First-principles data

Calculations on the reaction O-AlMe(OiPr)* + H2O → O-AlMe(OH)* + iPrOH (co-reactant's ligand exchange; following O-H* + AlMe2(OiPr) → O-AlMe(OiPr)* + CH4; the grafted Al is bonded to one O and one OH of the surface) on SiO2(101) (α-cristobalite, 4.9 single silanols/nm²) (1.63 nm² surface cell) with HSE06-D3(BJ)//r2SCAN+rVV10 with a ωB97M-V cluster correction (remark: r2SCAN+rVV10 missed its lab check on barriers) yield a reaction barrier with respect to the adsorbed initial state of 0.46 eV, a ΔE‡ relative to separated reactants of -0.51 eV, a reverse energy barrier from the product state before desorption of 0.18 eV and an overall energy barrier including desorption (largest rise from any state to a subsequent one) of 1.51 eV. With r2SCAN+rVV10, we obtain for the reaction SiH4(g) → SiH3* + H* (dissociative adsorption; SiH3 goes to the P atom and H to the In atom) at two top atoms that face each other across a trough (bare In and bare P) on adsorbate-free InP(110) (1.47 nm² surface cell) (remark: this method missed its lab check on barriers) a reaction barrier with respect to the adsorbed initial state of 0.40 eV, a ΔE‡ relative to separated reactants of 0.04 eV, an Ea (reverse) of 0.39 eV and an effective activation barrier E_eff (maximum height of any state above any preceding state) of 0.40 eV. With ωB97M-V//r2SCAN+rVV10, we obtain for the etch step *ZrF + HF(g) → *ZrF-F + H (on 1 O), where F is shared with Zr (HF splitting its H-F bond; once the site has reacted with 1 HF) on uncovered monoclinic ZrO2 (-111) (surface unit cell of 1.33 nm²) (remark: not checked against measurements; a higher saddle may lie on the way; the saddle covers only a later part of the step) an activation energy referenced to the starting configuration of the path of 0.06 eV, an energy of the transition state relative to the isolated reactants of -1.45 eV and a max_(i<j) (Ej − Ei) along the reaction path of 0.06 eV. With RPBE//r2SCAN+rVV10, we obtain for the reaction O-H* + ZnMe2 → O-ZnMe* + CH4 (first ligand exchange) on hydroxylated α-Al2O3(0001), with 15.3 bridging OH per nm² (1.37 nm² cell) (remark: r2SCAN+rVV10 missed its lab check on barriers) a reaction barrier with respect to the adsorbed initial state of 0.83 eV, a ΔE‡ relative to separated reactants of 1.18 eV, a reverse energy barrier from the product state before desorption of 1.87 eV and an overall energy barrier including desorption (largest rise from any state to a subsequent one) of 1.18 eV. Calculations on the reaction O-H* + TiBr4 → O-TiBr3* + HBr (first ligand exchange) on hydroxylated anatase TiO2(001) with 4.7 terminal OH/nm² (surface cell area 1.28 nm²) with r2SCAN+rVV10 (remark: this method missed its lab check on barriers; a lower path may exist; other bonds change too) yield an energy barrier measured from the adsorbed state of 0.83 eV and an overall energy barrier including desorption (largest rise from any state to a later one) of 0.92 eV. Calculations on the reaction SiH3CH3(g) + H* → SiH2CH3* + H2(g) (exchange with a surface group; the two bonds swap partners) at a surface Sn atom next to Ge on hydrogen-terminated Ge(001)-2×1 surface (surface cell area 2.56 nm²) with r2SCAN+rVV10 (remark: not checked against measurements; a lower path may exist) yield an energy barrier measured from the adsorbed state of 2.08 eV, an apparent activation energy (TS relative to the separated reactants) of 1.83 eV, an energy barrier of the reverse surface reaction, from adsorbed products of 2.24 eV and an overall energy barrier including desorption (largest rise from any state to a later one) of 2.08 eV. Calculations on the ligand transfer F* + SiCl(CH3)3 → Cl* + SiF(CH3)3, which hands Cl to a top Hf atom (originally bonded to 5 F and 1 O) on a-HfO2 with 6.7 F/nm² (surface unit cell of 1.19 nm²) with r2SCAN+rVV10 (remark: this method missed its lab check on barriers; one patch of a glass that a learned potential made; the barrier may be largely the molecule's release from another site; the surface is metastable, as it has a lower form) yield an energy barrier from the adsorbed state of 1.01 eV, an energy of the transition state relative to the isolated reactants of 0.11 eV and a transition-state energy relative to the adsorbed products of 0.94 eV. With r2SCAN+rVV10, we obtain for the etch step NF3(g) → 2 F (each on 3 Ta) + NF (on 3 Ta) (NF3 breaking its N-F bond) on bare θ-TaN(0001), ending in Ta (0.89 nm² cell) (remark: not checked against measurements; the surface is metastable, as it has a lower form) an energy barrier from the adsorbed state of 0.03 eV, an Eb,rev of 11.71 eV and a max_(i<j) (Ej − Ei) along the reaction path of 0.03 eV. With RPBE//r2SCAN+rVV10, we obtain for the reaction GeH4(g) → GeH3* + H* (dissociative adsorption; GeH3 goes to the N atom and H to the Al atom) at two bonded surface atoms (bare Al and bare N) on clean (10-10)-oriented AlN surface (surface cell area 1.23 nm²) (remark: r2SCAN+rVV10 missed its lab check on barriers) an energy barrier measured from the adsorbed state of 0.35 eV, an apparent activation energy (TS relative to the separated reactants) of 0.31 eV and an energy barrier of the reverse step of 1.56 eV. Calculations on the ligand transfer O* + BBr3 → O-BBr2* + Br*, which hands Br to a top Mg atom (originally bonded to 5 O) on clean MgO(100) (surface unit cell of 1.41 nm²) with HSE06-D3(BJ)//r2SCAN+rVV10 (remark: not checked against measurements; the ligand ends on another atom; the saddle may be that of another motion) yield an energy barrier from the adsorbed state of 0.79 eV, an energy of the transition state relative to the isolated reactants of -2.01 eV and an Eb,rev of 0.08 eV. Calculations on the reaction N-H* + N-Zr(C5H5)(NMe2)2* → (N)2Zr(C5H5)(NMe2)* + HNMe2 (later ligand exchange; following N-H* + ZrCp(NMe2)3 → N-Zr(C5H5)(NMe2)2* + HNMe2; the grafted Zr is bonded to one NH of the surface) on β-Si3N4(0001) functionalized with 6.0 NH2 and 6.0 NH per square nanometer (1.50 nm² surface cell) with RPBE//r2SCAN+rVV10 (remark: r2SCAN+rVV10 missed its lab check on barriers; may be largely strain) yield a reaction barrier of 1.14 eV and a reverse energy barrier from the product state before desorption of 1.22 eV. Calculations on the etch step (*Ge)2GeCl2 → the surface without it + GeCl2(g) (GeCl2 leaving; once the site has reacted with 1 HCl) on Cl-terminated Si0.5Ge0.5(100)-(2×1) with one Cl per dimer atom (at the Ge that starts bonded to Cl at 2.17, Cl at 2.18, Ge at 2.45 and Ge at 2.46 Å, whose 2.45 Å bond breaks, whose 2.46 Å bond breaks, 1.22 nm² cell) with r2SCAN+rVV10 (remark: this method missed its lab check on barriers; includes the strain of a crowded layer; one random arrangement of the alloy) yield an E_act of 1.54 eV, an activation energy Ea of the reverse reaction from an intermediate of 0.68 eV and an overall energy barrier (largest increase from any state to a subsequent one, including desorption) of 1.83 eV. With PBE0-D3(BJ) on r2SCAN+rVV10 geometries, we obtain for the reaction In-O + H2 → In-H + H-O of one molecule with one In-O bond in amorphous-phase In2O3 (for one 2.23 Å In–O linkage taken as typical, its attacked In having 6 bonds to O and its outgoing O bridging 4 In at 101°, 103° and 114° to the linkage) (remark: barely checked against measurements; a learned potential made the glass; other bonds change too; probably about 0.2 eV too low, to judge by coupled cluster on molecules; the search is unsure in glasses with a metal; reducing the cations instead may be far more favourable) a barrier height from the molecule's lowest-energy configuration adjacent to the bond of 0.58 eV. Calculations on the reaction Si-N + CH3OH → Si-OCH3 + H-N of one molecule with one Si-N bond in amorphous Si2N2O (mean over 3 typical bonds) with rev-vdW-DF2 on r2SCAN+rVV10 geometries (remark: barely checked against measurements; a learned potential made the glass; probably about 0.2 eV too low, to judge by coupled cluster on molecules; at some sites the attacked bond doesn't fully break; at some sites it includes the molecule's move from another atom, where it may react more easily) yield a barrier height from the molecule's lowest-energy configuration adjacent to the bond of 1.83 eV. With PBE0-D3(BJ) on r2SCAN+rVV10 geometries, we obtain for the reaction Al-O + NH3 → Al-NH2 + H-O of one molecule with one Al-O bond in amorphous Al3O3N (at one 1.78 Å bond picked for a low transition state and for a low product, with the attacked Al bonded to 4 O and 1 N, and the leaving O to 3 Al at angles of 131° and 134° to the bond) (remark: barely checked against measurements; a learned potential made the glass; other bonds change too; probably about 0.2 eV too low, to judge by coupled cluster on molecules; the search is unsure in glasses with a metal; includes the molecule's move from another atom, where it may react more easily; the attacked bond doesn't fully break) a barrier height from the molecule's lowest-energy configuration adjacent to the bond of 0.71 eV. With rev-vdW-DF2//r2SCAN+rVV10, we obtain for the etch step (*Ge)GeF3 + HCl(g) → *GeH + GeClF3(g) (HCl breaking the last Ge-Ge back bond; once the site has reacted with 2 HF) on H-Ge(111) surface with each top Ge atom singly terminated (1.25 nm² supercell) (remark: r2SCAN+rVV10 missed its lab check on barriers) an activation energy Ea with respect to the adsorbed reactant state of 1.39 eV and an E(TS) − E(separated reactants) of 1.09 eV. Calculations on the reaction N2H4 → NHNH2* + H* (dissociative adsorption) on pristine wurtzite ZnO(10-10) (surface cell area 1.34 nm²) with RPBE//r2SCAN+rVV10 (remark: r2SCAN+rVV10 missed its lab check on barriers; a lower path may exist) yield an energy barrier measured from the adsorbed state of 0.65 eV, an apparent activation energy (TS relative to the separated reactants) of -0.44 eV and an energy barrier of the reverse step of 0.51 eV. Calculations on the etch step (*Cl)(*SbCl)GaCl2 → the surface without it + GaCl3(g) (GaCl3 leaving; once the site has reacted with 3 Cl2) on clean GaSb(110) (surface unit cell of 1.58 nm²) with rev-vdW-DF2//r2SCAN+rVV10 (remark: not checked against measurements; it's only for a move to another site; other bonds change too; the saddle may be that of another motion) yield an Ea from an intermediate of 0.63 eV, a transition-state energy relative to the adsorbed products of 1.12 eV and an overall barrier including desorption (largest rise from any state to a later one) of 1.40 eV. Calculations on the reaction Ge-S + H2S → Ge-SH + H-S of one molecule with one Ge-S bond in amorphous-phase GeS2 (at the bond with the lowest TS energy found) with r2SCAN+rVV10 (remark: barely checked against measurements; a learned potential made the glass; probably about 0.2 eV too low, to judge by coupled cluster on molecules; the attacked bond doesn't fully break) yield a barrier height from the molecule's lowest-energy configuration adjacent to the bond of 0.82 eV. With HSE06-D3(BJ)//r2SCAN+rVV10 with a ωB97M-V cluster correction, we obtain for the etch step (*Si)3Si(CH3) + HCl(g) → (*Si)2SiCl(CH3) + *SiH (HCl breaking the Si-Si back bond) on H-Si(111) surface with each top Si atom singly terminated (1.15 nm² supercell) (remark: r2SCAN+rVV10 missed its lab check on barriers; a lower path may exist) an activation energy Ea with respect to the adsorbed reactant state of 1.99 eV, an E(TS) − E(separated reactants) of 1.84 eV, an Ea (reverse) of 1.71 eV and an effective activation energy Ea,eff (greatest rise from any state to any later state) of 1.99 eV. Calculations on the reaction SiH4(g) + H* → SiH3* + H2(g) (exchange with a surface group; the molecule's H atom bonds to the surface group's H atom, and the rest of the molecule stays on the surface) at a surface N atom on H-precovered InN(000-1) (75% H coverage of the top-layer atoms, lateral cell area 1.30 nm²) with rev-vdW-DF2//r2SCAN+rVV10 (remark: not checked against measurements) yield an energy barrier measured from the adsorbed state of 0.68 eV, an apparent activation energy (TS relative to the separated reactants) of 0.27 eV, an energy barrier of the reverse surface reaction, from adsorbed products of 0.71 eV and an overall energy barrier including desorption (largest rise from any state to a later one) of 0.68 eV. With RPBE//r2SCAN+rVV10, we obtain for the etch step CH3Cl(g) → CH3 (on 3 Co) + Cl (on 3 Co) (CH3Cl breaking its C-Cl bond) on adsorbate-free Co(0001) (surface unit cell of 0.84 nm²) (remark: not checked against measurements; a higher saddle may lie on the way; the saddle covers only a later part of the step; the saddle may be that of another motion) an activation energy referenced to the starting configuration of the path of 0.21 eV and an energy of the transition state relative to the isolated reactants of -0.90 eV. With r2SCAN+rVV10, we obtain for the ligand transfer F* + Sn(acac)2 → acac* + SnF(acac), which hands acac to a top Sc atom (originally bonded to 5 F) on 5-coordinated surface site of ScF3 (100) (surface unit cell of 1.62 nm²) (remark: this method missed its lab check on barriers; a higher saddle may lie on the way; a lower path may exist; the saddle covers only a later part of the step) an activation energy referenced to the starting configuration of the path of 0.19 eV and an energy of the transition state relative to the isolated reactants of -1.54 eV. Calculations on the reaction S-H* + Si2Cl6 → S-Si(SiCl3)Cl2* + HCl (first ligand exchange; SiCl3 = trichlorosilyl) on zinc-blende ZnS(110) surface at a H2S coverage of one per top Zn, with one third of the H2S present as SH + H (surface cell area 1.22 nm²) with HSE06-D3(BJ)//r2SCAN+rVV10 (remark: r2SCAN+rVV10 missed its lab check on barriers; the reference surface relaxed to a lower form) yield an energy barrier measured from the adsorbed state of 0.60 eV, an apparent activation energy (TS relative to the separated reactants) of -0.03 eV, an energy barrier of the reverse surface reaction, from adsorbed products of 0.62 eV and an overall energy barrier including desorption (largest rise from any state to a later one) of 0.60 eV.